Calculated properties

According to WC+SOC, B2 PdCu (Pm-3m) has a density of states within about 0.2 eV of the Fermi level of 0.965 states/eV per atom and a mean Fermi velocity of 3.050 10⁵ m/s. According to DFT (LDA), D019 InTi₃ (P6₃/mmc) ((0001) biaxial strain, ε = -1%) has a density of states within about 0.2 eV of the Fermi level of 1.047 states/eV per atom. According to DFT-r2SCAN, Ge₂Si (P6₃/mmc) (fixed Ni₂Si cell) has a density of states within about 0.2 eV of the Fermi level of 0.352 states/eV per atom. According to DFT (LDA), VTiSi (P4/nmm) (fixed HfVSi cell) has a density of states within about 0.2 eV of the Fermi level of 0.637 states/eV per atom. According to DFT-PBEsol, D03 SnNi₃ has a density of states within about 0.2 eV of the Fermi level of 0.687 states/eV per atom and a mean Fermi velocity of 4.732 10⁵ m/s. According to r2SCAN+D3(BJ), BaGe₂ (P3̄m1) (fixed BaSi₂ cell) has a density of states within about 0.2 eV of the Fermi level of 0.116 states/eV per atom. According to r2SCAN+SOC, Ga₂In (I4/mmm) ((001) biaxial strain, ε = +2%) has a density of states within about 0.2 eV of the Fermi level of 0.406 states/eV per atom and a mean Fermi velocity of 14.03 10⁵ m/s. At the SCAN+rVV10 level, NiAgPd2Au2 (P3m1) shows a density of states within about 0.2 eV of the Fermi level of 0.792 states/eV per atom and a largest spin moment on one atom of 0.690 μB. At the vdW-DF2 level, La2FeGaC (P4/mmm) shows a density of states within about 0.2 eV of the Fermi level of 0.777 states/eV per atom, a spin polarisation near the Fermi level of -7.15 % and a largest spin moment on one atom of 1.016 μB. According to DFT-r2SCAN, Ta8Pb (I4/mmm) has a density of states within about 0.2 eV of the Fermi level of 0.949 states/eV per atom. According to rev-vdW-DF2, Ti₃S₄SeTe (P3m1) (at 2 GPa) has a density of states within about 0.2 eV of the Fermi level of 0.350 states/eV per atom. At the vdW-DF-cx level, MgGa (C2/m) shows a density of states within about 0.2 eV of the Fermi level of 0.373 states/eV per atom and a mean Fermi velocity of 10.78 10⁵ m/s. According to BEEF-vdW, Co₂Fe₂Mn₃ (R3m) ((0001) biaxial strain, ε = +0.5%) has a density of states within about 0.2 eV of the Fermi level of 1.560 states/eV per atom. At the AM05 level, IrCr₅ (P4/mmm) (ε_biax = +3% in the (001) plane, all other strains zero) (remark: doubtful) shows a density of states within about 0.2 eV of the Fermi level of 0.970 states/eV per atom. At the DFT-PBEsol level, Al₅IrCoTa (Pmm2) shows a density of states within about 0.2 eV of the Fermi level of 0.490 states/eV per atom, a shear modulus (Hill average) of 82.76 GPa, a Young's modulus (Hill average) of 212.0 GPa, a Poisson's ratio (Hill average) of 0.281, a longitudinal speed of sound in a polycrystal of 5.722 km/s and a transverse speed of sound in a polycrystal of 3.159 km/s. According to DFT-HSE06, V (Pm3̄n) has a density of states within about 0.2 eV of the Fermi level of 0.375 states/eV per atom. According to TPSS, Au₃Y₂Si (Pmm2) ((100) biaxial strain, ε = +1.5%) has a density of states within about 0.2 eV of the Fermi level of 0.473 states/eV per atom. According to DFT-PBEsol, In₂CuPd₃ (P3m1) (remark: doubtful) has a density of states within about 0.2 eV of the Fermi level of 0.416 states/eV per atom. According to TPSS, Ru₃Ti (Imm2) (fixed CrRu₃ cell) has a density of states within about 0.2 eV of the Fermi level of 0.898 states/eV per atom and a mean Fermi velocity of 4.016 10⁵ m/s. At the TPSS level, MnV₂ (I4/mmm) shows a density of states within about 0.2 eV of the Fermi level of 0.490 states/eV per atom and a mean Fermi velocity of 5.020 10⁵ m/s. According to DFT-r2SCAN, Ga2AlN2P (P3m1) has a density of states within about 0.2 eV of the Fermi level of 0.058 states/eV per atom. At the LDA (VWN) level, RuScCs₂O₆ (Fm3̄m) shows a density of states within about 0.2 eV of the Fermi level of 0.446 states/eV per atom. At the DFT (LDA) level, SnGaFe₄Os₂ (Amm2) ((010) biaxial strain, ε = +1.2%) shows a density of states within about 0.2 eV of the Fermi level of 1.120 states/eV per atom, a spin polarisation near the Fermi level of -15.68 % and a largest spin moment on one atom of 2.096 μB. At the rev-vdW-DF2 level, Hf₃SSe₃Te₂ (Cm) ((100) biaxial strain, ε = +1.6%) shows a density of states within about 0.2 eV of the Fermi level of 0.091 states/eV per atom, an energy relative to the unstrained cell of 1.976 meV/atom and a mean in-plane stress, positive in tension of 0.831 GPa.